Calculated properties

compound, space group, system, theory, "shortest Bi–Zn separation, defect charge -1 [angstrom]", displacement of Bi from the lattice site in charge state -1 [angstrom]
ZnTe, F-43m, Bi on Zn's site, r2SCAN+rVV10, 2.70, 1.05